DFT results

Q: What does HSE give for the BaCaPt(100) surface in P4/nmm (t_film = 4.7 Å) (remark: doubtful: it includes the strain energy of another functional's geometry)?
A: The γ_surf is 0.26 J/m^2.

Q: What does r²SCAN give for the Nb8Mn(100) surface in I4/mmm (t_film = 14.5 Å)?
A: The γ_surf is 2.42 J/m^2.

Q: What does HSE give for the ScPd2Ga(10-10) surface in P63/mmc (t_film = 11.1 Å) (remark: doubtful: it includes the strain energy of another functional's geometry)?
A: The γ_surf is 1.68 J/m^2.

Task: estimate the MACE-MPA-0+D3(BJ) (machine-learned potential) result for the InSnI3(110) surface in C2/m (t_film = 17.2 Å).
Answer: γ_surf 0.24 J/m^2

Q: What does PBEsol+SOC give for the Ni4Al(001) surface in Imma (t_film = 5.9 Å) (remark: doubtful: it includes the strain energy of another functional's geometry)?
A: The γ_surf is 2.39 J/m^2.

Q: What does HSE give for the Mn2IrN(11-20) surface in P-6m2 (t_film = 6.6 Å) (remark: doubtful: it includes the strain energy of another functional's geometry)?
A: The γ_surf is -1.53 J/m^2.

Q: What does HSE give for the (010) surface of BaMgF4 in Cmcm (14.4 Å film)?
A: The γ_surf is 0.27 J/m^2.

Q: What does MACE-MPA-0 (machine-learned potential) give for the IrCo2Pt(100) surface in P4/nmm (t_film = 3.7 Å)?
A: The γ_surf is 2.35 J/m^2.

Q: What does HSE give for the IrRh4In5(101) surface in P4/mmm (t_film = 12.2 Å) (remark: doubtful: it includes the strain energy of another functional's geometry)?
A: The γ_surf is 1.88 J/m^2.

Task: estimate the SevenNet-0 (machine-learned potential) result for the Sc5BiSe4(001) surface in Immm (t_film = 9.7 Å).
Answer: γ_surf 0.69 J/m^2

Q: What does GGA-PBEsol give for the (0001) surface of Pd3AuBi2Sb6 in R-3 (7.4 Å film)?
A: The γ_surf is 0.83 J/m^2.

Q: What does r²SCAN give for the Cr2Co(101) surface in I4/mmm (t_film = 9.4 Å)?
A: The γ_surf is 3.53 J/m^2.

Task: estimate the HSE result for the Mg2HfO4(010) surface in C2/m (t_film = 8.2 Å).
Answer: γ_surf 1.56 J/m^2

Task: estimate the GGA-PBEsol result for the CsCuF3(100) surface in I4/mcm (t_film = 6.5 Å).
Answer: γ_surf 0.23 J/m^2

Task: estimate the r²SCAN result for the BaMnPF(100) surface in P4/nmm (t_film = 5.9 Å).
Answer: γ_surf 0.84 J/m^2

Q: What does WC give for the (100) surface of La2NTe in P4/nmm (9.4 Å film)?
A: The γ_surf is 0.80 J/m^2.

Q: What does HSE give for the Hf3Ir2CuAl3(10-10) surface in P-62m (t_film = 18.6 Å) (remark: doubtful: it includes the strain energy of another functional's geometry)?
A: The γ_surf is 2.38 J/m^2.

Task: estimate the r²SCAN result for the MoRu2Ni2(110) surface in I4mm (t_film = 3.7 Å).
Answer: γ_surf 2.64 J/m^2

Q: What does MACE-MPA-0 (machine-learned potential) give for the (001) surface of ScZr8 in I4/mmm (4.4 Å film)?
A: The γ_surf is 1.20 J/m^2.

Task: estimate the r2SCAN+SOC result for the HfZr3N4(110) surface in P4/mmm (t_film = 4.5 Å) (remark: doubtful: it includes the strain energy of another functional's geometry).
Answer: γ_surf 1.58 J/m^2

Task: estimate the r²SCAN result for the CaY4Rh5(110) surface in P4/mmm (t_film = 4.8 Å).
Answer: γ_surf 1.23 J/m^2

Q: What does LDA give for the (100) surface of YAgS2 in C2/m (13.0 Å film) (remark: doubtful: it includes the strain energy of another functional's geometry)?
A: The γ_surf is 0.47 J/m^2.

Task: estimate the r²SCAN result for the HfNbWC3(11-20) surface in P3m1 (t_film = 4.7 Å).
Answer: γ_surf 3.26 J/m^2

Q: What does PET-MAD-S 1.6 (machine-learned potential) give for the HfTaN2(10-10) surface in P-3m1 (t_film = 7.7 Å)?
A: The γ_surf is 1.80 J/m^2.